monoclinic BiSb₃Se₂Te₄ (Cm) was studied in r²SCAN, where its theoretical E_gap equals 0.21 eV.
Within GGA-PBEsol, cubic ReNiSb (F-43m) is found to have a minimum optical phonon frequency ω_min at the Γ point (imaginary modes negative) of 127.7 cm^-1.
Within GGA-PBEsol, a 2D sheet of CoCrS₂Br₂ is found to have a lattice parameter along the a axis of 3.410 angstrom, a b-axis length of 4.512 angstrom, an average nearest-neighbor distance of 2.321 angstrom, a thickness between the outermost atoms of 5.492 angstrom, a shortest Co–neighbor distance in the first coordination shell of 2.221 angstrom and a first-shell Co bond distance (max.) of 2.379 angstrom.
Within GGA-PBEsol, ZrSiC2 (R3m) (+1.6% uniaxial strain along [0001], other dimensions held) (remark: without LO-TO splitting) is found to have a top zone-centre optical mode of 737 cm^-1.
orthorhombic Cs₂RbCrF₇ (Cmmm) was studied in PBE+U, where its max. atomic spin moment ms equals 2.010 μ_B.
paraelectric CsH₂PO₄ (+0.75% (001) biaxial strain) was studied in GGA-PBE (remark: doubtful), where its hole conductivity effective mass (directional harmonic mean) equals 5.633 mₑ.
Within GGA-PBEsol, TiHfC2 (P63mc) is found to have an atomic volume of 12.6 Å³/atom.
Within GGA-PBEsol, CuPt-ordered In₀.₅Ga₀.₅P is found to have a minimum optical phonon frequency ω_min at the Γ point (imaginary modes negative) of 62.27 cm^-1.